First-principles data

Crystal  Symmetry  Case  Method  Result
ReMoWS₆  -  2D slab, +2.4% uniaxial strain in its plane, at right angles to a shortest lattice vector  MS2  DOS within ~0.2 eV of EF 0.398 states/eV per atom
monoclinic VNbO₅  Cm, no. 8  -2.4% biaxial strain in the (001) plane  PET-MAD-S 1.6 (machine-learned potential)  E_strain 13.17 meV/atom; ⟨σ∥⟩ (tension positive) -6.296 GPa